At the r²SCAN level, Y2CO (R-3m) shows an absolute value of eQV_zz/h at the oxygen nucleus of 0.933 MHz and a highest-frequency O NQR line of 0.280 MHz. At the r2SCAN+rVV10 level, Cs2AgCl3 (Pnma) shows an elastic constant C$_{44}$ of 8.4 GPa, an elastic constant C$_{55}$ of 9.7 GPa and an elastic constant C$_{66}$ of 7.0 GPa. At the r²SCAN level, Nb$_{4}$MgS$_{8}$ (P6$_{3}$/mmc) shows a ⟨V$_{Bader}$⟩(Mg) of 5.7 Å3, a ⟨V$_{Bader}$⟩(Nb) of 13.0 Å3 and a ⟨V$_{Bader}$⟩(S) of 24.2 Å3. According to r2SCAN+U, CrAcSbO$_{6}$ (Cc) has a separation of the two highest valence bands in the VBM spin channel of 0.00 eV. At the r2SCAN+U level, RbMnMo2O8 (C2/m) shows a theoretical bandgap of 1.9 eV. According to r²SCAN, Ca12MgZn5 (Immm) has a ⟨V$_{Bader}$⟩(Ca) of 20.8 Å3, a ⟨V$_{Bader}$⟩(Mg) of 73.5 Å3 and a ⟨V$_{Bader}$⟩(Zn) of 50.8 Å3. According to r²SCAN, RaPa2N4 (Fd-3m) has a V$_{zz}$(Ra) of 0.00 ×10²¹ V/m², a V$_{zz}$(Pa) of -83.0 ×10²¹ V/m², an EFG asymmetry parameter η at the Pa site of 0.00, a V$_{zz}$(N) of -0.30 ×10²¹ V/m², an EFG asymmetry parameter η at the N site of 0.00 and an absolute value of eQV_zz/h at the nitrogen nucleus of 0.149 MHz. At the r²SCAN level, Ni7ZnSb2 (I4/mmm) shows a bulk modulus K of 153 GPa. At the r²SCAN level, Ir$_{5}$Ni (Amm2) shows a Bader partial charge averaged over Ni sites of 0.36 e and a Bader partial charge averaged over Ir sites of -0.07 e. At the r2SCAN+U level, V$_{4}$TiMnO$_{12}$ (C2) shows a V–O nearest-neighbor distance of 1.68 Å, a Ti–O nearest-neighbor distance of 1.90 Å and a Mn–O nearest-neighbor distance of 2.12 Å. According to r2SCAN+U, CdCuGe$_{2}$O$_{6}$ (C2/c) has a net spin moment of 0.1 μB per atom. At the r²SCAN level, CaMg2Pd4Sn (R-3m) shows a volume-normalised absorption cross-section of a small spherical particle in water over 400–700 nm of 26 μm²/μm³ and a volume-normalised absorption cross-section of a small spherical particle in water over 700–1350 nm of 5.3 μm²/μm³. According to r²SCAN, Nb4SnC2Bi (P-6m2) has a ⟨V$_{Bader}$⟩(Nb) of 13.9 Å3, a ⟨V$_{Bader}$⟩(Sn) of 24.9 Å3, a ⟨V$_{Bader}$⟩(C) of 12.0 Å3 and a ⟨V$_{Bader}$⟩(Bi) of 26.2 Å3. At the r²SCAN level, AlRu$_{3}$Sc$_{4}$ (R$\bar{3}$m) shows an elastic constant C$_{11}$ of 195 GPa, an elastic constant C$_{12}$ of 109 GPa, an elastic constant C$_{13}$ of 92.9 GPa, an elastic constant C$_{33}$ of 214 GPa, an elastic constant C$_{44}$ of 60.1 GPa and an elastic constant C$_{14}$ of -9.0 GPa. At the r²SCAN level, RuCo$_{3}$ (P$\bar{6}$m2) shows a Co 3d partial density of states at the Fermi level per eV per Co atom of 0.49 and a Ru 4d partial density of states at the Fermi level per eV per Ru atom of 0.62. According to r²SCAN, MoLa$_{2}$O$_{6}$ (I$\bar{4}$2m) has a n(La 5d) per atom summed over filled states of 1.1, a VBM-referenced center of mass of the occupied La 5d partial DOS of -1.68 eV, a n(La 4f) per atom summed over filled states of 0.2, a VBM-referenced center of mass of the occupied La 4f partial DOS of -0.91 eV, a n(Mo 4d) per atom summed over filled states of 3.4 and a VBM-referenced center of mass of the occupied Mo 4d partial DOS of -3.88 eV. At the r²SCAN level, BiRe2O6 (C2/c) shows a lightness in the CIE L*a*b* color space of 53, a redness (a*) of 11, a yellowness (b*) of 0.00 and a chroma in the CIE L*a*b* colour space of 11. In the lab, CaZrO3 (GdFeO3-type perovskite, Pnma) shows a bulk modulus of 154 GPa (isothermal, from high-pressure compression). In the lab, CaZrO3 (Pnma) shows a Young's modulus of 180 GPa (ceramic). In the lab, CaZrO3 (perovskite type, Pnma) shows a density of 4.621 g/cm³ (X-ray cell volume). At the r²SCAN level, calcium zirconium trioxide (CaZrO$_{3}$) (R$\bar{3}$) shows a modulus of rigidity (G) of 62.9 GPa, a modulus of elasticity of 164 GPa, a Poisson coefficient of 0.30, a mass per unit volume of 4.36 g/cc, a bulk modulus −V(∂P/∂V) of 133 GPa and an elastic anisotropy (universal index) of 0.43. According to r²SCAN, In$_{4}$ZnAg (P4/mmm) has a theoretical bandgap of 0.0 eV. According to r²SCAN, Zn$_{6}$La$_{2}$Sr (P6/mmm) has a nearest-neighbour Zn–Zn distance of 2.64 Å, a La–Zn nearest-neighbor distance of 3.27 Å and a Sr–Zn nearest-neighbor distance of 3.27 Å. In experiments on CuYOSe (P4/nmm), the optical gap is 2.58 eV (polycrystal, bulk). According to r²SCAN, CuYOSe (P4/nmm) has a r2SCAN band gap without spin-orbit coupling of 1.77 eV. According to r²SCAN, YLa (R$\bar{3}$m) has a La–Y nearest-neighbor distance of 3.64 Å. According to r2SCAN+rVV10 shifted to the HSE06 gap, C$_{18}$H$_{30}$CoN$_{8}$O$_{10}$ (P$\bar{1}$) has a zero-frequency electronic refractive index of 1.71, a high-frequency dielectric constant of 2.91, an index of refraction n for 589 nm light of 1.75, a birefringence in the long-wavelength limit of 0.410, a birefringence at 589 nm of 0.471 and an Abbe's number of 23. According to r²SCAN, Pd$_{5}$Mn (P$\bar{6}$2m) has a Mn–Pd nearest-neighbor distance of 2.76 Å and a nearest-neighbour Pd–Pd distance of 2.76 Å.